Computed values

CdFe<sub>2</sub>AsO<sub>4</sub> in No. 15
functional: r²SCAN+U shifted to the HSE06 gap
n(589 nm): 2.02

zirconium titanate (ZrTiO<sub>4</sub>) in No. 13, iron on the zirconium site (FeZr)
functional: r²SCAN with HSE06 band edges
remark: further charges may be stable
trap level E<sub>t</sub> − E<sub>v</sub> (+4/+3): 0.77 eV

LaMn<sub>2</sub>Si<sub>2</sub> in No. 74
functional: r²SCAN
T<sub>CW</sub>: -1920 K
expt.: LaMn2Si2 (I4/mmm): Curie-Weiss temperature = 310 K

MoSi2-type FeAl<sub>2</sub> in No. 139
functional: r²SCAN
remark: The state that began with all its spins parallel has lost its moments, and lies 18 meV per spin above this order in r2SCAN, which is far less than parallel spins do in the model. So its spins don't follow the model, and none of these values can be relied on
mean spins by Hirshfeld partitioning (Fe): 0.95 μB